| crystal | space group | system | functional | remark | result | experimental value |
|---|---|---|---|---|---|---|
| KCa4AsO3 | P-6m2, #187 | (10-10) plane strained biaxially by -2% | DFT-PBE | - | hole effective mass m_h* harmonically averaged over directions 2.224 m0; strain energy E_s 4.026 meV per atom; average in-plane normal stress (+ tensile, − compressive) -1.252 GPa | - |
| CO2 | P6222 | - | mBJ | doubtful | hole effective mass m_h* harmonically averaged over directions 2.323 m0 | - |
| SrSi6N8 | Imm2 | -4.5% uniaxial strain along [001] | DFT-r2SCAN | doubtful | hole effective mass m_h* harmonically averaged over directions 1.822 m0; strain energy E_s 27.62 meV per atom | - |
| GeY3SbS7 | P3m1, #156 | - | vdW-DF-cx | - | hole effective mass m_h* harmonically averaged over directions 1.175 m0 | - |
| scandium niobium oxide (ScNbO4) | Cmmm, #65 | under +3.6% shear between [100] and [001] | AM05 | - | hole effective mass m_h* harmonically averaged over directions 2.205 m0; strain energy E_s 5.747 meV per atom; shear stress τ 4.264 GPa | - |
| ordered Na0.5Li0.5TaO3 | R32, #155 | +4.5% uniaxial deformation along [1-100], cell otherwise fixed | DFT-PBE | doubtful | hole effective mass m_h* harmonically averaged over directions 3.539 m0 | - |
| wurtzite BN | - | +3% uniaxial deformation along [0001], cell otherwise fixed | DFT-PBE | - | hole effective mass m_h* harmonically averaged over directions 0.688 m0; strain energy E_s 15.63 meV per atom; longitudinal stress in uniaxial tension (+) or compression (−) 26.72 GPa | - |
| GaAl2As2P | Cm, #8 | +2.4% [100] uniaxial strain | DFT-PBE | - | hole effective mass m_h* harmonically averaged over directions 0.212 m0; strain energy E_s 4.978 meV per atom; longitudinal stress in uniaxial tension (+) or compression (−) 2.925 GPa | - |
| lithium zinc niobium oxide (LiZnNbO4) | P4122, #91 | +1.6% [001] uniaxial strain | DFT-PBEsol | - | hole effective mass m_h* harmonically averaged over directions 2.551 m0; strain energy E_s 0.671 meV per atom; longitudinal stress in uniaxial tension (+) or compression (−) 1.451 GPa | - |
| GeSi2O6 | C222, #21 | - | AM05 | doubtful | hole effective mass m_h* harmonically averaged over directions 2.857 m0 | - |
| lanthanum scandium hafnium oxide (LaScHf2O7) | C2/c, #15 | C2 atomic arrangement with 33% mixed pairs | revPBE | doubtful | hole effective mass m_h* harmonically averaged over directions 1.905 m0 | - |
| Cd2HfGeO6 | R3 | - | PBE+rVV10L | - | hole effective mass m_h* harmonically averaged over directions 2.240 m0 | - |
| 8H-SiC | - | (0001) plane strained biaxially by +1.5% | GFN1-xTB (tight binding) | - | hole effective mass m_h* harmonically averaged over directions 0.737 m0; strain energy E_s 7.600 meV per atom; average in-plane normal stress (+ tensile, − compressive) 7.019 GPa | unstrained SiC (phase not stated): hole mass = 1 m_e |
| La2ScAlO6 | P4/mmm | - | DFT-PBE | - | hole effective mass m_h* harmonically averaged over directions 0.767 m0 | - |
| SnGeSiN4 | Pm, #6 | -1% [100] uniaxial strain | PBE+D3(BJ) | doubtful | hole effective mass m_h* harmonically averaged over directions 4.000 m0 | - |
| Al3PAs2 | P3m1 | - | PBE+D3(BJ) | - | hole effective mass m_h* harmonically averaged over directions 0.278 m0; Hill-averaged shear modulus G_H 42.41 GPa; E_VRH 107.7 GPa; single-crystal elastic constant C11 143.2 GPa; single-crystal elastic constant C12 50.04 GPa | - |
| Ga2AlNP2 | Imm2, #44 | - | PW91 | - | hole effective mass m_h* harmonically averaged over directions 0.205 m0 | - |
| indium aluminum nitride (InAl2N3) | Cmc21, #36 | ε_biax = +2% in the (001) plane, all other strains zero | DFT-r2SCAN | - | hole effective mass m_h* harmonically averaged over directions 0.611 m0; strain energy E_s 12.84 meV per atom; average in-plane normal stress (+ tensile, − compressive) 8.592 GPa | - |
| GaAl5P5N | Cm, #8 | - | DFT-PBE | doubtful | hole effective mass m_h* harmonically averaged over directions 0.338 m0 | - |
| ordered Mg0.5Zn0.5S0.75Se0.25 | P3m1, #156 | - | GLLB-SC | - | hole effective mass m_h* harmonically averaged over directions 0.486 m0 | - |
| LaOCl | P4/nmm, #129 | - | PBE+D3(BJ) | doubtful | hole effective mass m_h* harmonically averaged over directions 1.058 m0 | - |
| copper bismuth oxide (CuBiO2) | Immm, #71 | (010) plane strained biaxially by -1.5% | vdW-DF-C09 | doubtful | hole effective mass m_h* harmonically averaged over directions 1.375 m0 | - |
| SnGeSi2O8 | Cmm2 | -3% biaxial strain in the (001) plane | DFT-PBE | - | hole effective mass m_h* harmonically averaged over directions 1.417 m0; strain energy E_s 20.71 meV per atom; average in-plane normal stress (+ tensile, − compressive) -12.30 GPa | - |
| Cs2SiF6 | Fm-3m, #225 | pressurized to 5 GPa | DFT-PBEsol | doubtful | hole effective mass m_h* harmonically averaged over directions 4.646 m0 | - |